First-principles data

Formula; Space group; Case; Functional; Remark; Result
LaPdPb; P-62m; (10-10) surface, 13.4 Å film; r2SCAN+rVV10; -; electron work function 2.97 eV
Cu2ZnO4; Fd-3m; -; MN15-L; -; largest atomic spin magnetic moment 0.946 Bohr magnetons
Mn3Fe2Co; Cmm2; (010) surface, 3.9 Å film; HSE12; -; "electronic density of states near the Fermi level (within about 0.2 eV) 0.255 states/eV per atom; spin polarisation near the Fermi level -10.13 %; largest atomic spin magnetic moment 3.976 Bohr magnetons"
Au5Ag2In6Sb2; P1; neutral Au vacancy (site 4 of 5), 30-atom supercell, elemental reference states; PBEsol; -; defect formation energy 0.81 eV
LaY2Ni4Zn2; C2/m; -; PBEsol; -; lowest zone-centre optic mode frequency (negative when imaginary) 69.29 1/cm
LaRh6Sn4; P-6m2; Pb substitutional on Sn (9-fold site), on 1 of 12 sublattice sites; MS-B86bl; doubtful: it includes the strain energy of another functional's geometry; substitutional energy 1.60 eV
YHf2Zr3N6; C2/m; -; r2SCAN; -; formation enthalpy -1.93 eV atom⁻¹
Na2HgBr4; Cmmm; neutral Hg vacancy, 28-atom supercell, elemental reference states; r2SCAN; -; defect formation energy 3.52 eV
NbCrN; P4/nmm; neutral N-on-Cr antisite, 24-atom cell; PBEsol; -; electronic density of states near the Fermi level (within about 0.4 eV) 0.484 states/eV per atom
Zr3Fe(100); Cmcm; slab thickness = 6.5 Å; r2SCAN+rVV10; doubtful: it includes the strain energy of another functional's geometry; surface energy γ 2.05 J/m^2
In2Al2BAs5; R3m; neutral In vacancy (site 2 of 2), supercell of 40 atoms; HSE06; -; theoretical occupied-unoccupied gap 0.000 eV
Mg5ZnIn2; C2/m; neutral In-on-Mg antisite (next to 4 In, 6 Mg and 2 Zn), 32-atom cell; PBEsol; -; electronic density of states near the Fermi level (within about 0.4 eV) 0.378 states/eV per atom
pyrite-type lithium superoxide(001); -; slab thickness = 12.0 Å; rev-vdW-DF2; -; electronic density of states near the Fermi level (within about 0.2 eV) 0.349 states/eV per atom
RbAmCO5; P6_3/mmc; Zr substitutional on Am, 16.7% Zr-doped; EV93; doubtful; "electronic density of states near the Fermi level (within about 0.4 eV) 0.379 states/eV per atom; spin polarisation near the Fermi level 84.41 %"
MgNi; P63/mmc; neutral Mg-on-Ni antisite, 36-atom cell; HISS; -; electronic density of states near the Fermi level (within about 0.4 eV) 0.383 states/eV per atom
SnTaNbO6(010); Cm; slab thickness = 3.8 Å; r2SCAN; -; surface energy γ 0.48 J/m^2